Formula	Symmetry	Case	Theory	Remark	Result
orthorhombic Zr2TaN3	Immm	-	r²SCAN-L	-	mean density of states in a window of roughly ±0.2 eV centred on EF 0.369 states/eV per atom
Pd5GaP	P4/mmm	-	rMS-RPBEl	-	mean density of states in a window of roughly ±0.2 eV centred on EF 0.112 states/eV per atom
tetragonal Nb2WMo2	I4/mmm	-	HSE06 hybrid DFT	-	mean density of states in a window of roughly ±0.2 eV centred on EF 0.502 states/eV per atom
rhombohedral Mn	R-3m	10 GPa	r²SCAN-L	-	mean density of states in a window of roughly ±0.2 eV centred on EF 1.369 states/eV per atom; average vF 2.897 10⁵ m/s
tetragonal Cs2SrPbBi2	P-4m2	-	TASK	-	mean density of states in a window of roughly ±0.2 eV centred on EF 0.164 states/eV per atom
3R-NbS2	-	shear strain of +3% between the [11-20] and [0001] directions	HSE06+D3(BJ)	-	mean density of states in a window of roughly ±0.2 eV centred on EF 0.699 states/eV per atom; average vF 3.002 10⁵ m/s; strain-induced change in total energy 0.893 meV/atom; shear stress 0.526 GPa
tetragonal YPd2Ge2	I4/mmm	uniaxial strain ∥ [100]: +0.5%	r2SCAN meta-GGA	-	mean density of states in a window of roughly ±0.2 eV centred on EF 0.471 states/eV per atom; strain-induced change in total energy 0.095 meV/atom; uniaxial tensile stress (negative in compression) 0.568 GPa
cubic MgTiPtPd	F-43m	-	SOGGA11	-	mean density of states in a window of roughly ±0.2 eV centred on EF 0.787 states/eV per atom; average vF 3.733 10⁵ m/s; isotropic shear modulus μ (Hill approximation) 34.11 GPa; VRH-averaged elastic modulus E 94.64 GPa; elastic stiffness c11 154.1 GPa; elastic stiffness c12 132.8 GPa
tetragonal LaCuN	P4/nmm	-	optPBE-vdW	-	mean density of states in a window of roughly ±0.2 eV centred on EF 0.332 states/eV per atom
tetragonal Ti3Zn2Al	P4/mmm	-	AM05	-	mean density of states in a window of roughly ±0.2 eV centred on EF 1.004 states/eV per atom
orthorhombic WRuRhPt	Pmmm	-	SOGGA	-	mean density of states in a window of roughly ±0.2 eV centred on EF 0.790 states/eV per atom; average vF 3.848 10⁵ m/s
hexagonal TaAs	P-6m2	-	vdW-DF3-opt2	-	mean density of states in a window of roughly ±0.2 eV centred on EF 0.144 states/eV per atom
hexagonal ZrCu2Ga	P63/mmc	with the lattice vectors of ZrCu2Sn	HSE06 hybrid DFT	-	mean density of states in a window of roughly ±0.2 eV centred on EF 0.388 states/eV per atom
orthorhombic CaTi2N3	Immm	-	DFT-LDA	-	mean density of states in a window of roughly ±0.2 eV centred on EF 0.376 states/eV per atom
trigonal Ta2W3Mo4	P-3m1	-	HISS	doubtful	mean density of states in a window of roughly ±0.2 eV centred on EF 0.271 states/eV per atom
cubic MgPdTe	F-43m	-	GGA-PBEsol	-	mean density of states in a window of roughly ±0.2 eV centred on EF 0.092 states/eV per atom; isotropic shear modulus μ (Hill approximation) 24.88 GPa; VRH-averaged elastic modulus E 68.06 GPa; elastic stiffness c11 110.6 GPa; elastic stiffness c12 73.52 GPa; elastic stiffness c44 30.29 GPa